Calculated properties

DFT-PBEsol predicts that structurally amorphous Ru₄₈Si₁₂O₄₀ (quenched from the melt) (remark: its elements have begun to separate, so it may depend on the cell's size; not fully relaxed; a learned potential made the glass) has a typical distance from Si to the nearest Si of 2.90 Å, a typical distance from Si to the nearest O of 1.61 Å, a typical distance from Si to the nearest Ru of 3.24 Å, a typical distance from O to the nearest O of 2.59 Å, a typical distance from O to the nearest Ru of 2.09 Å and a typical distance from Ru to the nearest Ru of 2.48 Å.

DFT-PBEsol predicts that Ca randomly substituted for Si in CaSi (calcium monosilicide) (space group No. 63) (Si-site fraction 12%, overall site fraction 6.2/100) (remark: many defects may have changed form on relaxing) has a typical distance from Si to the nearest Si of 2.45 Å, a typical distance from Si to the nearest Ca of 2.97 Å and a typical distance from Ca to the nearest Ca of 3.38 Å.